Calculated properties

| formula | symmetry | case | functional | remark | result |
|---|---|---|---|---|---|
| OH-terminated α-cristobalite SiO$_2$(101) with 4.9 single Si-OH groups per nm² | - | gain peak (mostly the O-H stretch of OH bonded to Hf) in the infrared difference spectrum (after less before, reacting groups only, field normal to the surface, 20 cm-1 line width) of the step Hf-O-H* + TiCl4 → Hf-O-TiCl3* + HCl (earlier: HfCl4 binds at O-H and loses Cl as HCl, then H2O replaces the grafted group's Cl with OH, releasing HCl (three times)), 1.6 nm² cell | r²SCAN+rVV10 | such values missed their lab check in r2SCAN+rVV10; the product may have lower forms | harmonic normal-mode frequency 3860 cm^-1 |
| 4H-SiC | P63mc | interstitial C next to interstitial F, in its lowest form at each charge | DFT-HSE06 | not checked against measurements | ΔE$_f$ (q = -2, E$_F$ = E$_{VBM}$) at a hydrostatic volume change ΔV/V$_0$ = -1.5% 393 meV; ΔE$_f$ (q = -2, E$_F$ = E$_{VBM}$) at a hydrostatic volume change ΔV/V$_0$ = +1.5% -384 meV; ΔE$_{form}$ (-2% biaxial strain, (001) plane, q = -2, E$_F$ at VBM) 933 meV; ΔE$_{form}$ (+2% biaxial strain, (001) plane, q = -2, E$_F$ at VBM) -1297 meV; formation enthalpy change of the defect in charge state -2 with uniaxial loading along [100] to -1% strain, preferred orientation, Fermi energy at the valence-band edge 30 meV; formation enthalpy change of the defect in charge state -2 with uniaxial loading along [100] to +1% strain, preferred orientation, Fermi energy at the valence-band edge -354 meV |
| m-Hf$_{0.5}$Zr$_{0.5}$O$_2$ (-111) slab in vacuum (P21/c, 6 cation layers) | - | Hf and Zr in alternate planes, with 2 H2O taken up on each face, doped with 1 Sr for Hf and 1 O vacancy per 44 Å² cell, dopants in the second cation layer at the face with the higher vacuum level before doping | PBEsol on r²SCAN+rVV10 geometries | not checked against measurements | solution energy relative to rock-salt SrO and monoclinic HfO$_2$ 1.276 eV per Sr |
| sublimation Ga2(C5H9O2)2(C4H9)4(s) → Ga2(C5H9O2)2(C4H9)4(g) (C5H9O2 has SMILES [O-]CC1CCCO1, C4H9 has SMILES [CH2-]C(C)C) | - | molecular crystal, space group P-1, 1 formula unit per primitive cell, hypothetical packing copied from the Al analogue | PBE0-D4//rev-vdW-DF2 | the same calculation in rev-vdW-DF2 missed its lab check on differences between like compounds | static-lattice sublimation energy 143.2 kJ mol⁻¹; heat of sublimation at 298 K 140.6 kJ mol⁻¹; D4 contribution to ΔE$_{sub}$ (static) 163.3 kJ mol⁻¹ |
| reaction Pt(CH3)2(cod)(g) + 10 H2O(g) → Pt(s) + 10 CO(g) + 19 H2(g) | - | cod: 1,5-cyclooctadiene | CCSD(T) with measured sublimation enthalpies | - | heat of reaction at 298 K (ΔH) 12.22 eV |
| HZO (HfZrO$_4$) | Pc | pair made of a missing O atom and substitutional W on the Hf site (V$_{O}$–W$_{Hf}$), polar orthorhombic phase, Hf and Zr in alternate (001) planes, charge -1, spin 1/2, on the O site with 1 Hf and 2 Zr at a mean 2.11 Å, about C1 symmetry, nucleus: W with 5 O at 2.02 to 2.28 Å and 1 Zr at 2.81 Å, part of the defect and with the most spin | r²SCAN on HSE06 geometries | this charge is never the stable one; the ground state is unsure | Voronoi spin population of the atom 0.802 electrons |
| VAl3 | I4/mmm | D022 structure, in shear on (001) along [110], other stresses relaxed | DFT-r2SCAN | run without spin, though a magnetic state lies lower at the highest stress | interatomic distance of the most elongated V-Al neighbor pair at 17.5% applied shear strain 3.026 angstrom |
| rock salt ZnO with Na on 4.17% of the cation sites and Ga on 4.17% of the cation sites | - | stress-free, one quasi-random Zn44Na2Ga2O48 cell | r²SCAN+rVV10 | not checked against measurements | a-axis lattice constant 4.260 angstrom |
| non-crystalline In–Ga–Zn oxide with [In]:[Ga]:[Zn] = 1:4:1 | - | O atom (bonded to 3 Ga; 2.73 Å from the defect) at interstitial H (charge -1; as a hydroxyl; nearest metals Ga at 2.4 Å, In at 2.7 Å, Ga at 3.0 Å, Ga at 3.3 Å and Ga at 3.4 Å) | DFT-r2SCAN | not checked against measurements; a learned potential made the glass; metals trap two of the electrons, and in HSE06 such forms are almost never as stable as charge +1; includes a lasting rearrangement of the glass; without the cell's charged background, about 0.2 eV higher per unit of positive charge; with the core hole its sign may differ | O 1s binding energy shift without final-state effects, relative to the O average in the defect-free film -0.14 eV; initial-state O 1s core-level shift (CLS) from the same atom's binding energy in the pristine structure 0.17 eV |
| surface step MoF$_5$* + SiCl$_3$* → MoF$_4$* + SiCl$_3$F* at MoSi$_2$(110) in its tetragonal phase with mixed Mo/Si termination | - | - | rev-vdW-DF2 | - | d(Mo–F) at the transition state for the bond being cleaved 3.02 angstrom; F-Si separation at the saddle point for the nascent bond 3.64 angstrom; imaginary frequency of the transition state (magnitude, rigid slab) 88 cm^-1; Bader charge on the adsorbate in the transition state (net) -1.97 e; ZPE(TS) − ZPE(reactant state) -0.02 eV |
| a Ga vacancy near the interface of SiO2 on GaN(1-100) | - | 0.6 Å into the GaN from interface 2, at a site bonded to 3 N + 1 O | TASK | one site in one model; a nearby site is lower; a lower state of another sort isn't counted; includes a wider rearrangement of the stack; not converged with the cell's size; the same calculation in HSE06 missed its lab check | defect effective U parameter centered on charge state -1 -1.28 eV; defect effective U parameter centered on charge state -2 0.61 eV |
| H$_2$ on an aminated monoclinic HfO$_2$(001) slab with 3.8 bridging NH$_2$ and 3.8 bridging OH per nm² | - | coverage 0.95 per nm², intact | rev-vdW-DF2//r²SCAN+rVV10 | not checked against measurements; the surface is metastable, as it has a lower form | energy of adsorption, negative when adsorption is favorable -0.09 eV |
| YF$_3$(010) with a single extra YF$_3$ formula unit | - | reaction Y(hfac)3* → Y(hfac)3(g) at the added Y atom (originally bonded to 6 F), 1.66 nm² cell | HSE06-D3(BJ)//r²SCAN+rVV10 | not checked against measurements | E$_{des}$ of the etch product 2.18 eV |
| pristine Ag(111) | - | ordered monolayer of the carboxylic acid C7H5F9O2 (R-COOH → RCOO* + ½ H2, R = 1H,1H,2H,2H-perfluorohexyl) | rev-vdW-DF2 | not checked against measurements; a small difference, which magnifies errors | reaction energy per additional molecule as coverage goes from 2.32 to 2.78 nm⁻² (negative if favourable) -0.6 eV; reaction energy per additional molecule as coverage goes from 2.78 to 3.47 nm⁻² (negative if favourable) -0.8 eV |
| 1T-GeI$_2$ bilayer in the AA (AbC AbC) configuration | - | sites lettered from the bottom, anions in capitals | DFT (LDA) | not checked against measurements | calculated band-gap energy 1.89 eV |
| non-crystalline In–Ga–Zn oxide with [In]:[Ga]:[Zn] = 10:1:1 | - | O atom (bonded to 4 In; 2.81 Å from the defect) at an O vacancy (charge +2; the missing O was bonded to 2 In and 1 Ga; nearest metals Ga at 2.1 Å, In at 2.4 Å, In at 2.4 Å, Zn at 2.9 Å and In at 3.5 Å) | HSE06 on r²SCAN geometries | such values missed their lab check; a learned potential made the glass | C_Q (e²qQ/h) of ¹⁷O -1.32 MHz |
| reaction Ru(dmpd)2* → Ru(CH3C(CH)CHC(CH2)CH3)(dmpd)* + H* on Ru(0001) precovered with 7.5 O per nm² | - | 1.59 nm² cell, dmpd: 2,4-dimethylpentadienyl | RPBE//rev-vdW-DF2 | any barrier to entering the layer is left out | energy of the activated complex relative to the reactant in the gas phase 1.99 eV |
| a single Ti adatom on Zr(0001) | - | - | r²SCAN+rVV10 | this method missed its lab check on metal adatoms; the slab's magnetism may be an artefact | E$_{ads}$ (vs. isolated atom, negative = bound) -3.796 eV |
| Ni_i in amorphous La$_2$Si$_2$O$_7$ | - | charge 0, mean over cells' lowest sites | DD-PBE0 on r²SCAN geometries | not checked against measurements; a learned potential made the glass | solution energy relative to a free Ni atom -1.52 eV |
| Al$_3$Zr$_4$ | P6/mmm | added Zr atom, having taken the site of one Al, which it pushed off | PBEsol + defect scattering theory | not checked against measurements; less reliable, as a host atom has left its site | Tr(Δρ$_0$)/(3c) (c → 0) 80.6 μΩ cm per at.% |
| the gas-phase reaction AlH2Me → AlH + CH4 | - | - | ωB97M-V//PBE0-D3(BJ) | not checked against measurements | reaction Gibbs energy, Δ$_r$G, at T = 700 K and p = 1 bar 36 kJ mol⁻¹ |
| an NbOI2-type monolayer of TaOCl2 | - | relaxed from a polar start | DFT-PBEsol | not checked against measurements; it has no polar well | valence band maximum with respect to the top-surface vacuum level -5.591 eV; conduction band edge with respect to the vacuum level above the slab -4.809 eV |
| c-silicon | - | pair made of Pt on a lattice site and Bi on a lattice site (Pt$_{Si}$–Bi$_{Si}$), net spin 0 μB at charge +1 and 1 μB at charge 0 | HISS | the spin is unsure; such barriers missed their lab check, and real ones can be far lower | E$_b$ (Marcus), electron capture, q = +1 0.28 eV; Marcus barrier for hole capture in charge state 0 0.19 eV |
| Sn substituting for Cu at the (211) twin boundary in θ-CuAl2 | - | 2.71 solute atoms per nm² | PBEsol + Landauer transport | the same calculation in r2SCAN missed its lab check on pure metals' clean boundaries; may include another fault beside the boundary; a lower, rearranged form isn't counted; may not be converged | solute-induced increase in specific grain boundary resistance 0.124 fΩ m²; Sharvin-corrected specific resistance 0.990 fΩ m²; mean electron reflection probability 49.4 %; area-normalized Landauer conductance 0.4992 ×10¹⁵ S/m² |